DFT results

TlYSe<sub>2</sub> (R-3m, #166) | r2SCAN+rVV10 | energy required to release solid Se 1.90 eV per atom | first-step mass loss due to Se release 8.8 %
SnBaLi₂Se₄ (I4̄2m, tetragonal) | r2SCAN | energy required to release solid Se 0.89 eV per atom | first-step mass loss due to Se release 13.5 %
AgNdSe2 (P-421m) | r2SCAN+rVV10 (remark: the crystal is unstable) | energy required to release solid Se 0.14 eV per atom